First-principles data

r2SCAN meta-GGA predicts that the complex formed by a Mg-on-Si substitution and an O-on-C substitution in 4H-SiC (lowest-energy configuration for each charge state) (remark: not checked against measurements) has a relaxation volume in charge state +1 with the Fermi level at the valence band maximum of 4.2 Å^3, a relaxation volume ΔV$_{rel}$ of the +1 charge state, Fermi energy at the conduction band edge of 4.6 Å^3, a linear strain dependence of the formation energy under in-plane biaxial tension on (001), defect charge +1, Fermi level pinned at the valence band edge of -141 meV/%, a dE_f/dε for uniaxial stress ∥ [100] (ε > 0 in tension, q = +1, E$_{F}$ = E$_{VBM}$, min. over orientations) of -83 meV/% and a max. dE_f/dε over orientations (uniaxial stress ∥ [100], tensile ε > 0, q = +1, E$_{F}$ = E$_{VBM}$) of -3 meV/%.

DD-r2SCAN predicts that Mg on Si's site next to P on Si's site in α-quartz SiO2 in P3221 (in its lowest form at each charge) (remark: not checked against measurements) has a V$_{rel}$ (q = 0) of 9.4 Å^3.

r2SCAN meta-GGA gives the complex formed by an Al-on-Hf substitution and a S-on-O substitution in monoclinic HfO$_{2}$ in No. 14 (lowest-energy configuration for each charge state) (remark: not checked against measurements) a relaxation volume in charge state -1 with the Fermi level at the valence band maximum of 12.0 Å^3, a relaxation volume ΔV$_{rel}$ of the -1 charge state, Fermi energy at the conduction band edge of 11.1 Å^3, a linear strain dependence of the formation energy under in-plane biaxial tension on (001), defect charge -1, Fermi level pinned at the valence band edge of -55 meV/% and a formation energy strain slope, uniaxial tension ∥ [100], q = -1, E$_{F}$ − E$_{VBM}$ = 0 of -82 meV/%.

DD-r2SCAN gives the complex formed by a Zn-on-Al substitution and interstitial Cu in α-Al$_{2}$O$_{3}$ (lowest-energy configuration for each charge state) (remark: not checked against measurements) a V$_{rel}$ (q = 0) of 15.3 Å^3, a biaxial strain coefficient of the formation energy, (001) plane, tensile strain positive, charge state q = 0 of -377 meV/% and a ∂E$_{form}$/∂ε for [100] uniaxial loading with free lateral relaxation, tensile strain positive, charge 0 of -133 meV/%.